DFT results

indium bismuth selenide (In2BiSe) (space group #70) by AM05 → mean density of states in a window of roughly ±0.4 eV centred on EF 0.334 states/eV per atom
intermetallic Au5Ag (space group #65), Pd_{Ag}, 1-in-6 replacement by DFT-PBEsol → mean density of states in a window of roughly ±0.4 eV centred on EF 0.290 states/eV per atom